Compound & Symmetry & System & Functional & Remark & Density of states within about 0.4 eV of the Fermi level [states/eV per atom] \\
\hline
C2 Nb1 Ta1 & No. 187 & Sn$_\text{Nb}$, 1 of 8 replaced & HSE06 & doubtful & 0.275 \\